bare TiN(100) vs. amorphous SiO2 (4.1 OH nm⁻²), initial uptake of MoCl5 after the inhibitor (dimethylamino)trimethylsilane (100 Pa; a full layer wherever it stays), p_precursor = 10 Pa by transition-state theory on optB88-vdW//r2SCAN+rVV10 (no better than guessing on published processes) (remark: r2SCAN+rVV10 missed its lab check on sticking probabilities; first steps on ideal surfaces, not a film's selectivity; one patch of a glass that a learned potential made; the slab has a lower form; this approach missed its lab check on selectivity) → log₁₀(r(TiN(100))/r(SiO2)), T = 250 °C 13.7